Calculated properties

Y5AuTe4(001) surface in No. 87, thickness t = 12.1 Å | HSE06 (remark: doubtful) | density of states within about 0.2 eV of the Fermi level 0.405 states/eV per atom
WAlO4 in Cmmm, Si substituting for O (next to 1 Al and 2 W), 12.5% Si | r²SCAN | lattice constant a 6.330 Å | lattice constant b 7.635 Å | lattice constant c 2.901 Å | mean distance from the doped site to its 3 nearest neighbours 2.380 Å | change in volume per atom 18.06 %
beta-BaV2P4O14, S-for-O substitution (site 5 of 7), 1 in every 28 substituted | r²SCAN | substitution energy 3.44 eV
KLiCu2Cl4(001) surface in No. 23, thickness t = 12.0 Å | PBEsol | ionization energy 5.34 eV
La2Cr2CSi2 in No. 139 | rMS-RPBEl | density of states within about 0.4 eV of the Fermi level 0.708 states/eV per atom
CaIrFeGe2 in I-4m2 | PET-OMat-S (machine-learned potential) | shear modulus (Hill average) 50.51 GPa | Young's modulus (Hill average) 130.6 GPa | elastic constant C11 178.7 GPa | elastic constant C12 61.32 GPa | elastic constant C13 80.79 GPa | elastic constant C33 144.6 GPa
TaNb3C2N2 in No. 187, neutral Ta vacancy, 32-atom supercell, referenced to the pure elements | PET-OMat-S (machine-learned potential) | formation energy 4.33 eV
RhPd3 in Pm-3m | r²SCAN | lattice constant a 3.880 Å